Computed values

With LDA, we obtain for Pb4SnS4Se [Cm, no. 8] (remark: doubtful: the gap is so narrow that the bands may be inverted) a m_e* of 0.14 m₀. Calculations on thallium potassium sulfide (TlKS) [Pnma, no. 62] with optB88-vdW (remark: doubtful: it relaxed to a cell whose proportions differ from the given one's by over 8%) yield a m_e* of 0.45 m₀. Calculations on InAlS2Se [Cmc21, no. 36] with rev-vdW-DF2 yield a m_e* of 0.21 m₀. Calculations on sodium aluminum scandium selenide (Na2AlScSe4) [P2/m, no. 10] with HSE06 yield a m_e* of 0.39 m₀. Calculations on indium gallium selenide (InGaSe3) [P21/m, no. 11] with GAM yield a m_e* of 0.12 m₀. Calculations on magnesium mercury zinc selenide (MgHgZn2Se4) [I-4, no. 82] with r²SCAN yield a m_e* of 0.12 m₀. Calculations on WSeO6 [R-3, no. 148] with mBJ yield a m_e* of 0.71 m₀. Calculations on As2SSe2 [R-3m, no. 166] with TM yield a m_e* of 0.15 m₀. Calculations on TeSeO4 [Pmc21, no. 26] with rev-vdW-DF2 yield a m_e* of 0.88 m₀. Calculations on Zn6S5Te [C2, no. 5] with r²SCAN yield a m_e* of 0.19 m₀. With r²SCAN, we obtain for strontium zirconium oxide (Sr6ZrO8) [Fm-3m, no. 225] a m_e* of 0.53 m₀. With rVV10, we obtain for an isolated sheet of In3Ga3STe5 [Cm, no. 8] (2 layers) a m_e* of 0.31 m₀. With r2SCAN+rVV10, we obtain for an isolated sheet of calcium manganese bromide (Ca2MnBr6) [C2/m, no. 12] (2 layers) a m_e* of 1.39 m₀. With PBEsol, we obtain for scandium zirconium oxide (Sc2Zr2O7) [C2/m, no. 12] a m_e* of 0.87 m₀. With optB88-vdW, we obtain for indium selenide (InSe3) [P1, no. 1] a m_e* of 0.29 m₀. With LDA+U, we obtain for TlCrO2Cl2 [Pmm2, no. 25] a m_e* of 0.46 m₀.